{"formula": "amorphous multicomponent oxide with In, Ga and Zn cations in a mole ratio of 3:2:1", "case": "Ga atom (bonded to 5 O; 3.77 Å from the defect) at interstitial H (charge -1; as a hydroxyl; nearest metals In at 2.6 Å, Ga at 2.6 Å, In at 2.6 Å, In at 2.6 Å and Ga at 2.9 Å)", "xc": "LAK on r2SCAN geometries", "remark": "such values missed their lab check; a learned potential made the glass; it may ionize in a larger cell; metals trap two of the electrons, and in HSE06 such forms are almost never as stable as charge +1", "⁷¹Ga C_Q [MHz]": 8.4}
{"formula": "GeO2/Ge(001)", "case": "Ge atom (bonded to 4 Ge at 2.43 to 2.46 Å; 2.8 Å from the defect's centre; 8.0 Å into the Ge from the interface) at interstitial H (charge -1; 7.8 Å into the Ge from the interface) in a stack", "xc": "PBEsol ΔSCF on HSE06 geometries", "remark": "atoms' shifts narrowly missed their lab check; one small model of the interface", "Ge 2p core-level shift relative to the mean binding energy inside defect-free Ge [eV]": -0.33, "initial-state contribution to the Ge 2p core-level shift relative to the mean line position inside the defect-free Ge [eV]": -0.29, "screening contribution to the Ge 2p binding-energy shift with respect to the average inside the germanium without the defect [eV]": -0.04}
{"formula": "wurtzite AlN", "sg": "P63mc", "case": "Zn on Al's site next to interstitial H, net spin 1 μB at charge -1 and 0 μB at charge -2", "xc": "hybrid DFT (HSE06)", "remark": "one charge is never the lowest (negative U); the pair isn't bound at some charges; such barriers missed their lab check, and real ones can be far lower", "E_b,n (classical, CC diagram, q = -1 before capture) [eV]": 0.22, "Marcus barrier for conduction-band electron capture by the -1 charge state [eV]": 0.33, "E_b (Marcus), hole capture, q = -2 [eV]": 0.40}
{"formula": "NbC", "sg": "Fm-3m, #225", "case": "Na in solid solution, rich limits from the elemental reference phases or the onset of spontaneous vacancy formation, neglecting secondary compound phases", "xc": "optB86b-vdW on r2SCAN geometries", "remark": "the same calculation in r2SCAN missed its lab check; this route is in doubt", "equilibrium E_a for Nb-vacancy-assisted diffusion from the ground-state site, Nb-rich [eV]": 8.12, "equilibrium E_a for Nb-vacancy-assisted diffusion from the ground-state site, C-rich [eV]": 7.99}